{"formula": "α-cristobalite SiO2(101) with a single-silanol density of 4.9 nm⁻²", "case": "reaction O-Si(NMe2)3* + NH3 → O-Si(NH2)(NMe2)2* + HNMe2 (co-reactant's ligand exchange; following O-H* + Si(NMe2)4 → O-Si(NMe2)3* + HNMe2; the grafted Si is bonded to one O of the surface), 1.63 nm² surface cell", "xc": "r2SCAN+rVV10", "length of the new Si-N bond in the product [Å]": 1.73, "length of the new H-O bond in the product [Å]": 0.99}